We ran r2SCAN+rVV10 on ordered Ta1.5Nb0.5N3 in #193 and found that its volumetric mass density is 9.97 g/cm³, its energy relative to competing phases is 299 meV/atom, its cohesive energy of the solid is 7.09 eV per atom and its D(EF) is 0.35 per eV per atom. When GaFe6Si in #166 is calculated with DFT (r2SCAN), the volumetric mass density is 7.72 g/cm³, the energy relative to competing phases is 50 meV/atom, the cohesive energy of the solid is 4.56 eV per atom and the D(EF) is 0.73 per eV per atom. We ran DFT (r2SCAN) on Mo2PrSi2C in #123 and found that its volumetric mass density is 6.86 g/cm³, its energy relative to competing phases is -3 meV/atom and its D(EF) is 0.46 per eV per atom. When Al7BN8 in Cm is calculated with hybrid DFT (HSE06), the volumetric mass density is 3.31 g/cm³ and the energy relative to competing phases is 136 meV/atom. We ran DFT (r2SCAN) on MnBaF6 in #166 and found that its volumetric mass density is 4.62 g/cm³, its energy relative to competing phases is -197 meV/atom and its cohesive energy of the solid is 4.69 eV per atom. Measurements on MnBaF6 (R-3m) find a density of 4.58 g/cm³ (BaGeF6 type, X-ray density). We ran DFT (r2SCAN) on TiLaSbO6 in #149 and found that its volumetric mass density is 5.48 g/cm³, its energy relative to competing phases is 8 meV/atom and its cohesive energy of the solid is 5.98 eV per atom. When ordered TiGe1.5Si0.5 in #51 is calculated with DFT (r2SCAN), the volumetric mass density is 6.06 g/cm³, the energy relative to competing phases is 52 meV/atom, the cohesive energy of the solid is 4.70 eV per atom and the D(EF) is 0.24 per eV per atom. We ran DFT (r2SCAN) on GaBP2 in I-42d and found that its volumetric mass density is 3.83 g/cm³, its energy relative to competing phases is 131 meV/atom and its cohesive energy of the solid is 4.32 eV per atom. We ran DFT (r2SCAN) on Mg2ZnF6 in P42/mnm and found that its volumetric mass density is 3.80 g/cm³, its energy relative to competing phases is 1 meV/atom and its cohesive energy of the solid is 4.55 eV per atom. We ran DFT (r2SCAN) on IrLaB in #64 and found that its volumetric mass density is 9.92 g/cm³, its energy relative to competing phases is 25 meV/atom, its cohesive energy of the solid is 6.50 eV per atom and its D(EF) is 0.45 per eV per atom. When BaSb2 in P21/m is calculated with r2SCAN+rVV10, the volumetric mass density is 5.96 g/cm³, the energy relative to competing phases is -8 meV/atom, the cohesive energy of the solid is 3.49 eV per atom and the D(EF) is 0.08 per eV per atom. We ran r2SCAN+D4 on ZnCN2 in #166 and found that its volumetric mass density is 4.17 g/cm³ and its energy relative to competing phases is 37 meV/atom. When NiK2F5 in #19 is calculated with r2SCAN+U, the volumetric mass density is 3.38 g/cm³ and the energy relative to competing phases is 11 meV/atom. When TaZrN in #129 is calculated with DFT (r2SCAN), the volumetric mass density is 10.95 g/cm³, the energy relative to competing phases is 33 meV/atom, the cohesive energy of the solid is 7.42 eV per atom and the D(EF) is 0.47 per eV per atom. We ran DFT (r2SCAN) on Al2LiF7 in #15 and found that its volumetric mass density is 3.25 g/cm³, its energy relative to competing phases is 21 meV/atom and its cohesive energy of the solid is 5.21 eV per atom. We ran optB86b-vdW on GeSe in #11 and found that its volumetric mass density is 5.38 g/cm³ and its energy relative to competing phases is 16 meV/atom. Measurements on GeSe (orthorhombic, Pnma) find a density of 5.6 g/cm³ (298 K). We ran DFT (r2SCAN) on RuCo3 in #187 and found that its volumetric mass density is 9.97 g/cm³, its energy relative to competing phases is 150 meV/atom, its cohesive energy of the solid is 4.97 eV per atom and its D(EF) is 0.63 per eV per atom. We ran HSE06+D3 on Ga2S in #164 and found that its volumetric mass density is 5.35 g/cm³ and its energy relative to competing phases is 226 meV/atom. As measured, Ga2S (hexagonal) has a density of 4.18 g/cm³. We ran r2SCAN+U on PtFeO2 in #166 and found that its volumetric mass density is 10.11 g/cm³, its energy relative to competing phases is 72 meV/atom and its D(EF) is 0.11 per eV per atom. We ran DFT-PBEsol on TiAlCaN3 in #9 and found that its volumetric mass density is 3.36 g/cm³ and its energy relative to competing phases is 51 meV/atom. We ran r2SCAN+U on TiTaO4 in Cmmm and found that its volumetric mass density is 7.07 g/cm³. When In2CsSbAs in #107 is calculated with DFT (r2SCAN), the volumetric mass density is 5.23 g/cm³, the energy relative to competing phases is 54 meV/atom, the cohesive energy of the solid is 2.61 eV per atom and the D(EF) is 0.13 per eV per atom. We ran vdW-DF-cx on YGeH in Cmcm and found that its volumetric mass density is 5.95 g/cm³, its energy relative to competing phases is -51 meV/atom and its D(EF) is 0.19 per eV per atom. We ran r2SCAN+rVV10 on MgSe2 in Pnnm and found that its volumetric mass density is 4.40 g/cm³, its energy relative to competing phases is 44 meV/atom and its cohesive energy of the solid is 3.37 eV per atom. We ran r2SCAN+U on AlCo2Cu3O6 in #12 and found that its volumetric mass density is 6.05 g/cm³ and its energy relative to competing phases is -5 meV/atom. When Nb5C4O2 in #164 is calculated with DFT (r2SCAN), the volumetric mass density is 7.09 g/cm³, the cohesive energy of the solid is 7.36 eV per atom and the D(EF) is 0.386 per eV per atom. We ran DFT (r2SCAN) on Hg3UO6 in R-3 and found that its volumetric mass density is 9.29 g/cm³, its energy relative to competing phases is 52 meV/atom and its cohesive energy of the solid is 3.88 eV per atom. We ran DFT (r2SCAN) on MoO3 in #4 and found that its volumetric mass density is 4.45 g/cm³ and its cohesive energy of the solid is 5.61 eV per atom. Measurements on MoO3 (orthorhombic, Pnma) find a density of 4.692 g/cm³. Measurements on MoO3 (rhombic, Pnma) find a cohesive energy of 5.5367 eV per atom (0 K). We ran DFT (r2SCAN) on Tc2AcLaO10 in #115 and found that its volumetric mass density is 4.80 g/cm³, its energy relative to competing phases is 28 meV/atom and its cohesive energy of the solid is 5.76 eV per atom. We ran r2SCAN+U on NiMg7O8 in #123 and found that its volumetric mass density is 3.99 g/cm³ and its energy relative to competing phases is 3 meV/atom. We ran r2SCAN+rVV10 on (NO2)SbF6 in Cmmm and found that its volumetric mass density is 3.62 g/cm³, its energy relative to competing phases is -77 meV/atom and its cohesive energy of the solid is 3.66 eV per atom. When Ca2ZnSb2O8 in C2/m is calculated with r2SCAN+rVV10, the volumetric mass density is 5.00 g/cm³, the energy relative to competing phases is 70 meV/atom and the cohesive energy of the solid is 4.89 eV per atom.